Simulation summary

HSE06 on r2SCAN geometries gives a Ga atom (with a share of the trapped electrons; neighbours O at 1.86, 1.89 and 1.91 Å; nearest metal Ga at 2.71 Å; 1.53 Å from the defect) at an O vacancy (charge 0; the missing O was bonded to 1 In, 2 Ga and 1 Zn; nearest metals Ga at 1.5 Å, Ga at 1.7 Å, Zn at 2.2 Å, In at 2.4 Å and Ga at 3.5 Å) in amorphous InGaZnO4 (remark: such values missed their lab check; a learned potential made the glass) a NQCC C_Q for Ga-71 of -8.3 MHz and a ηQ of 0.77.

DFT (r2SCAN) gives a Zn atom (bonded to 5 O; 2.52 Å from the defect) at interstitial H (charge +1; as a hydroxyl; nearest metals Zn at 2.3 Å, Zn at 2.4 Å, Zn at 2.5 Å, Zn at 2.7 Å and Zn at 2.7 Å) in amorphous ternary oxide containing gallium and zinc in a mole ratio of 1 to 5 (remark: such values missed their lab check; a learned potential made the glass; includes a lasting rearrangement of the glass; the sign means little, as η is near 1) a ⁶⁷Zn quadrupolar coupling constant C_Q of 7.6 MHz and a ηQ of 0.91.

scalar-relativistic r2SCAN gives a two-atom system of uncharged As and Ag in free space (lowest electronic state found, unrestricted calculation) a ⟨S**2⟩ at r = 0.8 Å of 0.00, a ⟨S**2⟩ at r = 0.9 Å of 0.00, a ⟨S**2⟩ at r = 1 Å of 2.01, a ⟨S**2⟩ at r = 1.1 Å of 2.01, a ⟨S**2⟩ at r = 1.2 Å of 2.01 and a ⟨S**2⟩ at r = 1.3 Å of 2.01.

r2SCAN-D4/SMD//B3LYP-D4 gives the Cl2-induced oxidation in water of the Si–Ge linkage in a Si(GeH3)(OH)2–GeH3 cluster representing SiGe (+3 explicit H2O, 1 M etchant, 1-step oxidation) (remark: this method missed its lab check; the change with temperature is unreliable; ωB97M-V's barriers for Ge and SiGe are far above those from measured etch rates) a log10 of the Eyring rate constant per bond (s⁻¹) at 80 °C and 1 M etchant of 5.1.